Computed values

| Formula | Symmetry | Theory | N(E) within ~0.2 eV of E_F [states/eV per atom] |
|---|---|---|---|
| trigonal HgS | #152 | revPBE | 0.301 |